First-principles data

| compound | space group | system | theory | result |
|---|---|---|---|---|
| Ni2CaSi | Pmmn, no. 59 | at the lattice parameters of BaNi2Si | r²SCAN | frequency of the lowest Γ-point optical mode (negative values denote imaginary frequencies) 64.18 cm-1 |
| Al2Ga4P3As3 | P-4m2, no. 115 | +4.5% strain along [100], no Poisson relaxation | r²SCAN | frequency of the lowest Γ-point optical mode (negative values denote imaginary frequencies) 61.54 cm-1; ε∞ (isotropic average) 9.794; direction-averaged n(0) 3.130 |
| Y2CuAgC | P4/mmm | - | r²SCAN | frequency of the lowest Γ-point optical mode (negative values denote imaginary frequencies) 61.73 cm-1 |
| Ni2ZrP2 | I4/mmm, no. 139 | (100) biaxial strain, ε = +1% | CHGNet 0.3.0 (machine-learned potential) | frequency of the lowest Γ-point optical mode (negative values denote imaginary frequencies) 46.22 cm-1 |
| LiK2Sb | R3m, no. 160 | - | HSEsol | frequency of the lowest Γ-point optical mode (negative values denote imaginary frequencies) 90.14 cm-1 |
| Cu3AgRh2 | P4/mmm, no. 123 | - | GGA-PBEsol | frequency of the lowest Γ-point optical mode (negative values denote imaginary frequencies) 85.00 cm-1 |
| tungsten diboride | R-3m, no. 166 | - | MACE-MPA-0 (machine-learned potential) | frequency of the lowest Γ-point optical mode (negative values denote imaginary frequencies) 110.9 cm-1 |
| Zn2Pt2Ba | I4/mmm, no. 139 | at 1 gigapascals | r²SCAN | frequency of the lowest Γ-point optical mode (negative values denote imaginary frequencies) 63.46 cm-1 |
| AgIrTi4 | P4/mmm, no. 123 | at 8 gigapascals | HSE | frequency of the lowest Γ-point optical mode (negative values denote imaginary frequencies) 96.00 cm-1 |
| Sn3Ga2La4Ge3 | C2, no. 5 | - | GGA-PBEsol | frequency of the lowest Γ-point optical mode (negative values denote imaginary frequencies) -37.11 cm-1 |
| C7Ge4Si | P3m1 | - | GGA-PBEsol | frequency of the lowest Γ-point optical mode (negative values denote imaginary frequencies) 45.74 cm-1 |
| Ga4BP4Sb | R3m, no. 160 | at 6 gigapascals | GGA-PBEsol | frequency of the lowest Γ-point optical mode (negative values denote imaginary frequencies) 33.42 cm-1 |